First-principles data

compound & case & functional & remark & lower limit of log10 of the uptake rate on oxidised TiN over that on SiO$_{2}$ at 150 °C & lower limit of log10 of the uptake rate on oxidised TiN over that on SiO$_{2}$ at 250 °C & lower limit of log10 of the uptake rate on oxidised TiN over that on SiO$_{2}$ at 350 °C & upper estimate of the log10 relative uptake rate, surface-oxidized TiN versus SiO$_{2}$, at 150 °C & upper estimate of the log10 relative uptake rate, surface-oxidized TiN versus SiO$_{2}$, at 250 °C & upper estimate of the log10 relative uptake rate, surface-oxidized TiN versus SiO$_{2}$, at 350 °C \\
\hline
TiN(111) bearing a full monolayer of O on the next N sites, one third of them capped with H, vs. amorphous SiO$_{2}$ at 4.1 OH/nm² & initial uptake of (benzene)(1,3-cyclohexadiene)ruthenium with no inhibitor, p$_{precursor}$ = 10 Pa & transition-state theory on optB88-vdW//r2SCAN+rVV10 (no better than guessing on published processes) & r2SCAN+rVV10 missed its lab check on sticking probabilities; first steps on ideal surfaces, not a film's selectivity; one patch of a glass that a learned potential made; the limits are for a further step that takes 1 s or no time; the slab has a lower form; this approach missed its lab check on selectivity; uptake on SiO2 may be too low; uptake on oxidised TiN may be too low & -11.3 & -12.1 & -12.3 & -8.8 & -4.3 & -1.2 \\